Calculated properties

clean Mo(110), ordered monolayer of the sulfonic acid C18H38O3S (R-SO3H → RSO3* + ½ H2, R = octadecyl), coverage 4.09 molecules nm⁻², 2 per surface cell by BEEF-vdW on rev-vdW-DF2 geometries (remark: not checked against measurements) → per-molecule reaction energy ΔEr (from the uncoated surface and gaseous reactant, ΔEr < 0 favorable) -3.20 eV, work function Φ of the uncoated substrate 4.80 eV
monoclinic ZrO2 in P21/c, interstitial N, charge +2, C1 symmetry, local vibrational mode: the highest of 2 by r²SCAN (remark: its lab check passed, but had no case like this) → mode frequency (harmonic) 1102 1/cm, harmonic vibrational frequency with the defect's ¹⁴N replaced by ¹⁵N 1079 1/cm
HfF4 (100), ligand transfer F* + SiCl2(CH3)2 → Cl* + SiFCl(CH3)2, which hands Cl to a top Hf atom (originally bonded to 6 F), A = 1.52 nm² per surface cell by transition-state theory on RPBE//r2SCAN+rVV10 (remark: r2SCAN+rVV10 missed its lab check on barriers) → log10(rate/s⁻¹) per free site, from the gas at 1 Torr and 150 °C -15.8, log10(rate/s⁻¹) per free site, from the gas at 1 Torr and 250 °C -12.8, log10(rate/s⁻¹) per free site, from the gas at 1 Torr and 350 °C -10.8
NbSi2 in P6422, (10-11) surface, outer planes as cut: NbSi/Nb/NbSi/Si at depths of 0.0/0.6/1.2/1.7 Å by rev-vdW-DF2 (remark: not checked against measurements) → surface energy γ (at mid-range chemical potentials) 2.79 J/m^2, surface energy γ (Si-poor limit) 2.64 J/m^2, surface energy γ (Si-rich limit) 2.95 J/m^2
a free-standing (011) film of 8 cation layers cut from monoclinic (P21/c) HfO2, with 3 HF taken up on each face per 37 Å² cell by r2SCAN+rVV10 (remark: not checked against measurements) → mean d(M–OH) for surface OH bonded to 3 cations 2.26 Å, Bader group charge averaged over surface OH species with 3-fold cation coordination -0.68 e, average metal–H2O bond length of surface μ_1-H2O 2.28 Å, mean QTAIM charge of surface H2O with 1 nearest-neighbour cation 0.06 e
dissociation of adsorbed CH2NCH into adsorbed CH2N and adsorbed CH on the Ru/Si-terminated (110) surface of CsCl-type RuSi by harmonic transition-state theory on rev-vdW-DF2 (remark: this method missed its lab check on barriers) → log10 of the forward rate constant in s⁻¹ at 200 °C 2.7, log10 of the forward rate constant in s⁻¹ at 300 °C 4.4, log10 of the forward rate constant in s⁻¹ at 400 °C 5.6, 300 °C reverse rate constant per site at unit coverages, log10(k/s⁻¹) 0.1
bulk In2O3 in Ia-3, etch reaction 1/2 In2O3(s) + 3 HCl(g) + 2 PMe3(g) → InCl3(PMe3)2(g) + 1.5 H2O(g) by RPBE//r2SCAN+rVV10 (remark: only r2SCAN+rVV10 has a lab check's verdict) → overall energy of reaction per atom etched -2.79 eV
gaseous TaCl4(OtBu)⁺, doublet, cation of: (tert-butoxo)tetrachlorotantalum by ωB97X-D3(BJ) → max. bond angle Cl-Ta-O 106 °
Si(100)-(2×1):Cl with one Cl on each dimer atom, etch step (*Si)SiCl3 + HCl(g) → *SiH + SiCl4(g) (HCl breaking the last Si-Si back bond; once the site has reacted with 2 Cl2; Ge in place of one of the site's Si neighbours), A = 1.18 nm² per surface cell by HSE06-D3(BJ)//r2SCAN+rVV10 (remark: not checked against measurements; includes the strain of a crowded layer) → initial-state adsorption energy E_ads (negative values indicate binding) -0.23 eV
initially bare TiN(100), then modified (N replaced by 3 F: 2.8 per nm²), recoil ejection of F from the surface, T = 0 K, cell area A = 0.71 nm², outward recoil ⊥ surface, outermost F bound to 2 substrate Ti atoms by r²SCAN (remark: not checked against measurements) → unrelaxed binding energy of F (cost of removal as a neutral atom, all atoms fixed) 6.75 eV
HF2⁻-induced splitting of Ga(OH)2(H2O)-NHGa(OH)2(H2O) (GaN model cluster) at its Ga–N bond under aqueous conditions, extra explicit waters: 3, etchant: 1 M, path: new group binds to the metal first by ωB97M-V/SMD//B3LYP-D4 (remark: this method missed its lab check; the change with temperature is unreliable; the metal has fewer neighbors than in many solids, so may react far more easily than its film; the metal may hold too few waters; ωB97M-V's barriers on metals are below measured ones; forms with a further bridge, which can be much lower, were left out) → Gibbs free energy barrier at 80 °C (largest rise from the reactants or any preceding minimum) 63.2 kJ/mol, log10 of the reaction rate per bond in 1/s from the Eyring equation at 80 °C with 1 M etchant 3.5
germanium (space group Fd-3m) substitutionally doped with indium to 6.8×10²⁰ atoms/cm³ (1.56 atomic percent), neutral dopants on a regular lattice, r2SCAN cell of the dopant-free crystal, SOC off, L valley used for the CBM by TASK on r2SCAN geometries (remark: the same calculation in HSE06 missed its lab check) → blue shift of the absorption edge 0.576 eV, hole optical effective mass 0.270 m0, unscreened plasma energy ħω_p 1.87 eV
bare Ru(0001), HfCl4 adsorbed on a full inhibitor layer of bis(dimethylamino)dimethylsilane (bound by SiMe2(NMe2)2 → SiC6H17N2* + ½ H2; 1.9 per nm²), 1.57 nm² cell, gas at 10 Pa by transition-state theory on optB88-vdW//r2SCAN+rVV10 (remark: not checked against measurements; with estimated vibrations) → lg θeq for molecular adsorption at 250 °C, with no reactions considered -5.8
a-In-Zn-O (cation ratio In:Zn = 1:1), O atom (neighbours Zn at 1.92 Å (which has 4 O), In at 2.15 Å (5 O), In at 2.39 Å (6 O), In at 2.41 Å (6 O)), quenched, defect-free, sample ID 4 by HSE06 ΔSCF on r2SCAN geometries (remark: not checked against measurements; a learned potential made the glass) → O 1s core-level binding energy shift relative to the O average in the defect-free film -0.39 eV
As-site-doped GaAs (F-43m) with 6.9×10²⁰ Si atoms per cm³ (3.12% of that sublattice), non-SOC calculation, ordered array of neutral impurities, host at its undoped r2SCAN lattice constants by HSE06 on r2SCAN geometries (remark: not checked against measurements) → free-hole density normalized to the dopant density (p/N_dop) 1, computed forbidden energy gap of the dopant-free host 1.304 eV
O atom loss from gaseous VO2(OH) to form VO(OH) by CCSD(T)//ωB97X-D3(BJ) (remark: not checked against measurements; some of this molecule's thresholds have a large triples correction) → D_0 6.06 eV
multilayer WS2 (N = 4, layer sequence AbA CaC AcA CaC), stacking notation starts at the bottom, capitals mark anions by LDA (remark: not checked against measurements) → valence band maximum with respect to the top-surface vacuum level -5.306 eV, conduction band edge with respect to the vacuum level above the slab -4.321 eV
alpha-quartz silicon dioxide, C–Ge defect pair (C_Si–Ge_Si), defect charge of 0 by r²SCAN (remark: such values missed their lab check) → initial-state O 1s BE shift vs. pristine bulk (one atom, 0.7 Å from defect center) 0.76 eV, initial-state O 1s BE shift vs. pristine bulk (one atom, 1.9 Å from defect center) 0.59 eV, initial-state O 1s BE shift vs. pristine bulk (one atom, 2.3 Å from defect center) 0.28 eV, initial-state O 1s BE shift vs. pristine bulk (one atom, 2.4 Å from defect center) 0.57 eV, initial-state O 1s BE shift vs. pristine bulk (one atom, 2.5 Å from defect center) 0.55 eV, initial-state O 1s BE shift vs. pristine bulk (one atom, 2.7 Å from defect center) 0.21 eV
fcc Ir(111) / 4 atomic planes of fcc Al(111) / fcc Ir(111) junction, listed from the bottom up, strained by up to 2.5%, close-packed rows parallel, the two leads twinned by GGA-PBEsol (remark: the same calculation in r2SCAN missed its lab check; an idealized interface; a layer is distorted or partly rebuilt) → work of adhesion between the Al and the upper Ir 5.17 J/m^2
an isolated pair of neutral Co and Au atoms, lowest electronic state found, relative to the separate atoms by scalar-relativistic LDA (remark: not checked against measurements) → pair potential V(r) at r = 0.35 Å 7572.0 eV, pair potential V(r) at r = 0.4 Å 5132.3 eV, pair potential V(r) at r = 0.45 Å 3604.4 eV, pair potential V(r) at r = 0.5 Å 2597.4 eV, pair potential V(r) at r = 0.6 Å 1385.3 eV, pair potential V(r) at r = 0.7 Å 755.4 eV
dissociative electron attachment to gas-phase ReCl4 yielding ReCl3⁻ + Cl by CCSD(T)//ωB97X-D3(BJ) (remark: not checked against measurements; a ground state's spin is unsure) → thermochemical onset at 0 K 0.59 eV
gas-phase dissociative electron attachment e⁻ + Ru(EtCp)Me(CO) → Ru(EtCp)(CO) + CH3⁻ by B2GP-PLYP-D3(BJ)//ωB97X-D3(BJ) (remark: not checked against measurements) → thermochemical onset at 0 K 2.66 eV
interstitial O in a-InGaZnO4 cooled at a rate of 3 K ps⁻¹, at a site where it rests at charge 0 as a peroxide ion, with O bonded to Ga at 2.04 Å, Zn at 2.13 Å, In at 2.27 Å, and O bonded to In at 2.16 Å, In at 2.20 Å by r²SCAN (remark: a learned potential made the glass; not checked against measurements, and a related check on crystals missed; a single hole may be bound too weakly; one site in one model; includes a lasting rearrangement of the glass) → acceptor level (0/-1) below Ec 0.41 eV, acceptor level (0/-1) above Ev 0.94 eV
gas-phase reaction Hf(NMe2)3(NEt2) → HfH(NMe2)3 + EtN=CHMe by transition-state theory on r2SCAN-D4//PBE0-D3(BJ) (remark: not checked against measurements; the saddle lies below the separated products) → base-10 logarithm of the high-pressure limiting rate constant (in s⁻¹) at 200 °C -4.6, base-10 logarithm of the high-pressure limiting rate constant (in s⁻¹) at 300 °C -1.6, base-10 logarithm of the high-pressure limiting rate constant (in s⁻¹) at 400 °C 0.6
the aqueous conversion of [Mg(NH2OH)(H2O)5]²⁺ (octahedral, singlet, ligand bound by 1 O on N, protonated at amine N) to [Mg(NH2OH)(H2O)5]²⁺ (octahedral, singlet, ligand bound by 1 amine N, protonated at O on N), ligand, in any protonation state: hydroxylamine by LC-ωPBE-D3(BJ)/SMD//B3LYP-D4 with no outer waters (remark: not checked against measurements) → Gibbs energy change under standard-state conditions at 25 °C -3.0 kJ/mol
a-In-Zn-O (cation ratio In:Zn = 1:3), Zn atom (bonded to 4 O; 2.67 Å from the defect) at interstitial H (charge -1; as H on metal; nearest metals In at 2.0 Å, In at 2.1 Å, Zn at 2.4 Å, Zn at 2.6 Å and Zn at 2.7 Å) by r²SCAN (remark: not checked against measurements; a learned potential made the glass; usually not the lowest form at this charge; without the cell's charged background, about 0.2 eV higher per unit of positive charge; with the core hole its sign may differ) → initial-state Zn 1s core-level binding energy shift relative to the Zn average in the defect-free film 0.05 eV, initial-state chemical shift of the Zn 1s XPS binding energy from the same atom's defect-free value -0.13 eV
thermal ALD of RhAl on Al/Rh-terminated RhAl(110) from Rh(C2H4)2Cp, then Al(N(CH3)2)3, then H2, doses: 10 Pa for 2 s then 100 Pa for 10 s then 100 Pa for 10 s, with 5 s purges by a mean-field microkinetic model on RPBE//rev-vdW-DF2 (worse than guessing on published processes) (remark: this model missed its lab check; the model has no sink for the precursor's carbon, so any that stays limits growth; the cycles deposit an excess of the co-reactant's metal, with solid Al4C3 favoured) → net areal density of Al atoms added per cycle at 400 °C 1.1 atoms/nm², net areal density of Rh atoms added per cycle at 400 °C 0.00 atoms/nm²
unimolecular gas-phase decomposition of FeCl2(CO)4 to FeCl2(CO)3 + CO by r2SCAN-D4//ωB97X-D3(BJ) (remark: not checked against measurements; a ground state's spin is unsure) → D_0 1.66 eV
second intermediate in the aqueous oxidation of the Ge-Si bond of GeH(GeH3)(SiH3)-SiH3 (a cluster model of SiGe) by HO2⁻, 3 further explicit waters, etchant at 1 mol/L, multistep oxidation; at this point: with the bond broken and nothing in its place by ωB97M-V/SMD//B3LYP-D4 → q_IAO(central Ge) -0.47 e, partial charge on the leaving silicon from intrinsic atomic orbital analysis 1.00 e
Sn(H3SiO4)(H2O)4⁺ (aq), roughly square pyramidal, singlet, ligand bound by 1 O, protonated at O ×3; ligand, in any protonation state: silicate by B3LYP-D4/C-PCM with no outer waters → highest vibrational wavenumber in the harmonic approximation 3844 1/cm
Kr + Bi system (two neutral atoms in free space), spin-polarized (unrestricted), lowest state found by scalar-relativistic LDA (remark: unlike r2SCAN's) → number of spin-up minus spin-down electrons with the atoms 0.6 Å apart 3, number of spin-up minus spin-down electrons with the atoms 2.6 Å apart 1
(100) 180° domain wall in tetragonal PbTi0.500Zr0.500O3, 1 random config., N_sites = 180 by LDA on r2SCAN+rVV10 geometries (remark: not checked against measurements; the walls aren't all flat) → domain wall energy density 113 mJ/m²